DFT results

monoclinic HfO2, zirconium-for-hafnium substitution paired with a titanium-for-hafnium substitution, charge +1, spin 1/2, about C1 symmetry, nucleus: O with 3 Hf at 2.15 to 2.24 Å and 1 Ti at 2.24 Å, 2.83 Å from the atom with the most spin; HSE06; isotropic ¹⁷O hyperfine coupling a: -3.46 MHz; axial ¹⁷O hyperfine coupling b (A∥ = a + 2b): -3.37 MHz; quadrupole coupling eQVzz/h of ¹⁷O: -1.66 MHz; field-gradient asymmetry η: 0.55; net spin on the atom (in its Voronoi cell): 0.017 electrons; net s spin on the atom (in its PAW sphere): 0.001 electrons
alpha-Al2O3, mercury-for-aluminum substitution, charge 0, spin 1/2, about C1 symmetry, nucleus: O with 3 Al at 1.80 to 1.92 Å and 1 Hg at 2.09 Å, 2.83 Å from the atom with the most spin; r2SCAN on HSE06 geometries (remark: in a test radical the isotropic part was over 25% off the all-electron value); isotropic ¹⁷O hyperfine coupling a: -4.00 MHz; axial ¹⁷O hyperfine coupling b (A∥ = a + 2b): -7.38 MHz
monoclinic ZrO2 (No. 14), lanthanum-for-zirconium substitution paired with a hafnium-for-zirconium substitution, charge 0, spin 1/2, about C1 symmetry, nucleus: O with 1 O at 2.11 Å, 3 Zr at 2.21 to 2.25 Å and 1 Hf at 2.50 Å, 2.11 Å from the atom with the most spin; PBEsol on HSE06 geometries (remark: a lower, rearranged state exists); isotropic ¹⁷O hyperfine coupling a: -52.4 MHz; axial ¹⁷O hyperfine coupling b (A∥ = a + 2b): -63.9 MHz; quadrupole coupling eQVzz/h of ¹⁷O: -5.99 MHz; net spin on the atom (in its Voronoi cell): 0.410 electrons